Calculated properties

Formula & System & Method & Remark & Transition-state energy relative to the isolated neutral dangling bond and gas-phase H$_{2}$S [eV] \\
\hline
a Si dangling bond (backed by three Si) near the interface of HfSiO4 on Si(001) & 0.6 Å into the Si from interface 1, the upper (001) face of Si against HfSiO4, total charge 0, reaction: Si• + H2S → Si-SH + H & RPBE & one path at one site in one model; a route with other bond changes is lower; the released atom ends up bonded, not free; an end point may not be fully relaxed; more than one step, with one saddle converged; not checked against measurements & 1.84 \\